First-principles data

* Al2InGaO6 (space group P-6m2), at 6 GPa: HSE06@PBE calculated band gap 3.75 eV
* Al8As7Sb (space group Pm, No. 6), uniaxial strain ∥ [010]: -1.2%: TPSS calculated min. direct gap 1.395 eV
* YInGa4Al2N8 (space group Pm), -1.2% uniaxial strain along [100]: PET-MAD-S 1.6 (machine-learned potential) E_strain 1.316 meV/atom, applied uniaxial stress (σ > 0 for tension) -2.786 GPa
* RbOH (space group Cmcm), +2% biaxial strain in the (001) plane, other dimensions held: PET-OMat-S+D3(BJ) (machine-learned potential) softest optical mode frequency at q = 0 (negative if unstable) -187.3 cm-1
* NaLaZr2O6 (space group Fm-3m, No. 225): AM05 V/N 13.9 Å³/atom
* TmFe5Ge (space group Pnma, No. 62): GGA-PBE E_f -0.13 eV per atom
* BiSb3S6, two-dimensional (2D) nanosheet, +0.5% in-plane uniaxial strain perpendicular to the shortest lattice vector: PBE0@PBE calculated band gap 2.97 eV
* Zn5S3SeTe (space group Imm2), -1.5% biaxial strain in the (001) plane: r²SCAN E_strain 2.859 meV/atom, average in-plane stress (tensile positive) -0.961 GPa
* PHF2 (space group P212121, No. 19), -2.25% (001) biaxial strain, out-of-plane dimension fixed: vdW-DF-cx calculated min. direct gap 2.663 eV
* zinc-blende SiGe: GGA-PBE Hill-averaged shear modulus GH 55.30 GPa, E_VRH 133.1 GPa, ΔE relative to Imm2 5.87 meV/atom
* TiTaS2Te2, sheet: PBEsol+SOC work function φ 4.73 eV
* O3-NaRuO2: r²SCAN largest atomic spin magnetic moment 0.871 μ_B